Simulation summary

At the r2SCAN+rVV10 level, monoclinic ordered Zr0.75Ti0.25O2 (space group P2_1/c, #14) shows an energy above competing phases of 35 meV/atom.
At the r²SCAN level, La2Si2As2P3H (space group P21) shows an energy above competing phases of 12 meV/atom.
At the r2SCAN+rVV10 level, Cs4Fe3AuAl3H18 (space group R3) (remark: with spin-orbit coupling) shows an energy above competing phases of 32 meV/atom.
At the r²SCAN level, rhombohedral Ba4PbBi2SbO12 (space group R-3, #148) shows an energy above competing phases of 17 meV/atom and a states at Fermi level of 0.14 per eV per atom.
At the r²SCAN level, tetragonal LiAg4Au4 (space group I4/mmm, #139) shows an energy above competing phases of 14 meV/atom and a states at Fermi level of 0.23 per eV per atom.
According to r²SCAN, FeSi-type OsSi has an energy above competing phases of -2 meV/atom.
According to r2SCAN+rVV10, tetragonal Hf4NbIrBi2 (space group I4/mcm, #140) (remark: with spin-orbit coupling) has an energy above competing phases of 31 meV/atom.
At the r²SCAN level, rhombohedral TiSnF6 (space group R-3, #148) (remark: with spin-orbit coupling) shows an energy above competing phases of 41 meV/atom.
According to r²SCAN, monoclinic Li2SrPbV2O8 (space group Pc, #7) has an energy above competing phases of 15 meV/atom.
According to r²SCAN, monoclinic LiPd4O5 (space group P2/m, #10) has an energy above competing phases of 18 meV/atom and a states at Fermi level of 0.31 per eV per atom.
According to r2SCAN+rVV10, hexagonal In2Se3 (space group P6_3mc, #186) has an energy above competing phases of 16 meV/atom.
According to r²SCAN, orthorhombic CrMnSi4 (space group C222, #21) has an energy above competing phases of 68 meV/atom and a states at Fermi level of 0.14 per eV per atom.
At the r2SCAN+rVV10 level, PbPoO3 (space group Cc) (remark: with spin-orbit coupling) shows an energy above competing phases of 32 meV/atom.
According to r²SCAN, Ti3TcZn (space group I4mm) has an energy above competing phases of 20 meV/atom and a states at Fermi level of 0.89 per eV per atom.
According to HSE06, orthorhombic Bi2O2S (space group Pnnm, #58) (remark: with spin-orbit coupling) has an energy above competing phases of 70 meV/atom.
According to HSE06, Pb4Zr3TiO12 (space group Cm) (remark: with spin-orbit coupling) has an energy above competing phases of 51 meV/atom.
At the r²SCAN level, trigonal Al2Ti2SnGeSiO13 (space group P3, #143) shows an energy above competing phases of 52 meV/atom.
According to r2SCAN+U, Ni4MnO5 (space group R-3m) has an energy above competing phases of 9 meV/atom.
At the r2SCAN+U level, monoclinic Ag2CuO4 (space group P2_1/c, #14) shows an energy above competing phases of 31 meV/atom.
According to r2SCAN+rVV10, Mn2ZnAl6Sb6Te3 (space group R3) has an energy above competing phases of 29 meV/atom.
At the r2SCAN+rVV10 level, triclinic ordered K0.5Na0.5VMoO6 (space group P1, #1) shows an energy above competing phases of 75 meV/atom.
According to r²SCAN, orthorhombic Ba9Pb16Zr6Ti2O25Se2S14 (space group Fmm2, #42) has an energy above competing phases of 13 meV/atom.
At the r²SCAN level, Zr3B3N (space group R-3m) shows an energy above competing phases of 34 meV/atom and a states at Fermi level of 0.28 per eV per atom.
At the r²SCAN level, tetragonal BaPb14Ti16SnO48 (space group P4mm, #99) shows an energy above competing phases of 10 meV/atom.